Computed values

Task: estimate the PBEsol result for ordered Hf$_{0.5}$Ti$_{0.5}$O$_{2}$ (Pnc2) (+2.4% biaxial strain in the (001) plane).
Answer: average volume per atom 11.4 Å^3/atom

Task: estimate the PBE result for TaCo$_{2}$Ag (Fm$\bar{3}$m).
Answer: min. optical phonon freq. at Γ (imag. as negative) 153.3 cm-1

Q: What does PBEsol give for Hg3STe2 (P3m1)?
A: The formation energy from the elements is -0.12 eV per atom.

Task: estimate the LDA result for BaSrW$_{2}$O$_{6}$ (Fm$\bar{3}$m) (remark: doubtful: it includes the strain energy of another functional's geometry).
Answer: formation energy from the elements -2.78 eV per atom

Q: What does r2SCAN+D3(BJ)-ATM give for RbTaO$_{3}$ (Amm2)?
A: The formation energy from the elements is -2.87 eV per atom.

Task: estimate the PBEsol result for BaCrO$_{2}$ (P4/mmm) (-2% biaxial strain in the (001) plane).
Answer: highest spin moment of any atom 2.816 μB

Q: What does r2SCAN+rVV10 give for CoNi$_{2}$Al (R$\bar{3}$m) (on the lattice of CoCu2Al)?
A: The magnetization M is 0.72 μB/atom.

Task: estimate the PBE result for SrPd (Cmcm) (remark: doubtful).
Answer: mean magnitude of the group velocity on the Fermi surface 3.204 10⁵ m/s

Task: estimate the GW (G0W0 from PBE) result for monoclinic NaOH (P21/m) (+3% uniaxial strain along [010]).
Answer: computed energy band gap 5.83 eV

Task: estimate the LDA result for ordered Ta$_{0.5}$Nb$_{0.5}$Ga$_{3}$ (P4/mmm) (remark: doubtful: it includes the strain energy of another functional's geometry).
Answer: formation energy from the elements -0.29 eV per atom

Q: What does PBEsol give for TlGaTe$_{2}$ (I4/mcm) (remark: doubtful: the gap is so narrow that the bands may be crossed or inverted)?
A: The computed minimum vertical band gap is 0.230 eV.

Q: What does PBE give for Na$_{5}$LiS$_{6}$ (Amm2) (at 1 GPa)?
A: The a is 5.298 Å, the unit cell dimension b is 12.94 Å, the length of lattice vector c is 7.430 Å, the density is 2.048 g/cm^3, the nearest-neighbor distance averaged over all atoms is 2.479 Å and the d$_{min}$(Na–first shell) is 2.839 Å.